First-principles data

Q: What does r²SCAN with spin–orbit coupling give for CsNaZnTe$_{2}$ (C2/c, No. 15)?
A: The energy separation of the spin-split valence bands is 0.00 meV, the linear spin-splitting coefficient for holes is 0.00 eV Å, the conduction band spin-splitting energy is 0.00 meV and the coefficient α of the linear-in-k spin splitting in the conduction band is 0.00 eV Å.

Task: estimate the r²SCAN with spin–orbit coupling result for Na3ThF7 (#8).
Answer: energy separation of the spin-split valence bands 110 meV, linear spin-splitting coefficient for holes 0.45 eV Å and conduction band spin-splitting energy 0.00 meV

Q: What does r²SCAN with spin–orbit coupling give for C12H20O4 (P21)?
A: The energy separation of the spin-split valence bands is 0.00 meV and the conduction band spin-splitting energy is 0.00 meV.

Q: What does r²SCAN with spin–orbit coupling give for C$_{14}$H$_{22}$N$_{2}$Sn (Cmcm, No. 63)?
A: The energy separation of the spin-split valence bands is 0.00 meV, the linear spin-splitting coefficient for holes is 0.00 eV Å, the conduction band spin-splitting energy is 0.00 meV and the coefficient α of the linear-in-k spin splitting in the conduction band is 0.00 eV Å.